When rhombohedral Sc$_{2}$Ru$_{3}$Co (space group R$\bar{3}$m) (-1% uniaxial strain along [0001]) is calculated with r²SCAN, the cell volume per atom is 15.5 A^3/atom.